Simulation summary

Calculations on polydymite (Ni3S4) (+3% uniaxial strain along [111]) with PET-OMat-S (machine-learned potential) yield a strain-induced change in total energy of 5.039 meV/atom and a uniaxial stress σ (positive in tension) of 3.791 GPa.

With PBEsol, we obtain for potassium lanthanum titanium oxide (KLaTi2O6) [P4/mmm, #123] (+1.2% shear strain between [100] and [001]) a strain-induced change in total energy of 0.523 meV/atom and a shear stress τ of 1.187 GPa.

With GFN1-xTB (tight binding), we obtain for ordered Si0.5Sn0.5 [Cm, #8] (-0.75% biaxial strain in the (001) plane) a strain-induced change in total energy of 0.871 meV/atom and a ⟨σ∥⟩ (tension positive) of -0.626 GPa.

With SevenNet-l3i5 (machine-learned potential), we obtain for hafnium niobium chromium nitride (HfNbCrN3) [P3m1, #156] (-1% uniaxial strain along [0001]) a strain-induced change in total energy of 0.325 meV/atom and a uniaxial stress σ (positive in tension) of -0.996 GPa.

With MEAM (force field), we obtain for the Pd-Co compound PdCo [P-3m1, #164] (-3% biaxial strain in the (0001) plane) (remark: not the ground state) a strain-induced change in total energy of 29.79 meV/atom and a ⟨σ∥⟩ (tension positive) of -13.30 GPa.

Calculations on a sheet of WMoTe4 (+0.8% biaxial strain in its plane) with Stillinger-Weber (force field) yield a strain-induced change in total energy of 1.510 meV/atom and a mean in-plane 2D stress (positive = tensile) of 0.810 N/m.

Calculations on a sheet of GeSb2Te4 (+3% biaxial strain in its plane) with PET-OMAD-S (machine-learned potential) yield a strain-induced change in total energy of 9.367 meV/atom and a mean in-plane 2D stress (positive = tensile) of 2.182 N/m.

Calculations on ordered Ge0.5Si2.5N4 [I-4, #82] (+4.5% biaxial strain in the (100) plane, other dimensions held) with r2SCAN yield a strain-induced change in total energy of 68.03 meV/atom and a ⟨σ∥⟩ (tension positive) of 22.69 GPa.

Calculations on molybdenum boride (Mo5B6) [Cmmm, #65] (+3% biaxial strain in the (010) plane) with PET-OMat-S (machine-learned potential) yield a strain-induced change in total energy of 27.29 meV/atom and a ⟨σ∥⟩ (tension positive) of 14.02 GPa.

With PET-OMat-S (machine-learned potential), we obtain for zirconium tantalum carbide (ZrTa6C7) [R-3m, #166] (+0.75% biaxial strain in the (0001) plane) a strain-induced change in total energy of 2.099 meV/atom and a ⟨σ∥⟩ (tension positive) of 3.890 GPa.

With PET-OMAD-S+D3(BJ) (machine-learned potential), we obtain for ordered In0.75Ga0.25Se [P3m1, #156] (+2% biaxial strain in the (0001) plane) a strain-induced change in total energy of 5.458 meV/atom and a ⟨σ∥⟩ (tension positive) of 1.600 GPa.

With SevenNet-0 (machine-learned potential), we obtain for barium silicide (BaSi) [Cmcm, #63] (+1.5% biaxial strain in the (001) plane) a strain-induced change in total energy of 2.037 meV/atom and a ⟨σ∥⟩ (tension positive) of 0.691 GPa.